Calculations on a defect pair of the Cu interstitial and C substituting for O in alpha-aluminum(III) oxide (space group R-3c) (charge 0, spin 1/2, about C1 symmetry, nucleus: O with 4 Al at 1.88 to 2.12 Å and 1 Cu at 2.06 Å, 2.06 Å from the atom with the most spin) with HSE06 yield an atomic p spin population ρp (PAW sphere) of 0.037 electrons. With r²SCAN ΔSCF on r²SCAN+rVV10 geometries, we obtain for a C atom (in C8H25HfN4; bonded to 3 H and N; C-N 1.46 Å; one of 2 alike) of reacted Hf(NMe2)4 (turned into C8H25HfN4 (with H from the slab, on O)) on Si0.5Ge0.5(100) slab with one Si-bound OH and one Ge-bound H per dimer, alternating between the two sides of the row (θ = 0.82 nm⁻²) (remark: its lab check passed, but had no case like this; one random arrangement of the alloy; other products may be lower) a C 1s core-level binding energy (CLBE, from the surface's pre-adsorption vacuum level, aligned to one measured peak) of 289.59 eV. With r²SCAN-D4/SMD//B3LYP-D4, we obtain for aqueous Si-O scission with F⁻ as the etching species (Si(OSiH3)2F-OSiH3 cluster for SiO2) (associative attack at 1 molar etchant, with 3 more water molecules included explicitly) (remark: this method missed its lab check) a ΔG(separated reactants → intermediate adduct) at 25 °C of 1.7 kJ mol⁻¹. With r²SCAN, we obtain for a Zn atom (bonded to 4 O; 3.92 Å from the defect) at an O vacancy holding one H (charge +1; as H on metal; the missing O was bonded to 3 In; nearest metals In at 1.9 Å, In at 2.3 Å, In at 2.6 Å, Zn at 3.3 Å and Zn at 3.3 Å) in indium zinc oxide (amorphous, 1 In per 1 Zn) (remark: such values missed their lab check; a learned potential made the glass; includes a lasting rearrangement of the glass) a ⁶⁷Zn NQCC (C_Q) of 35.1 MHz and an electric-field-gradient (EFG) asymmetry η of 0.19.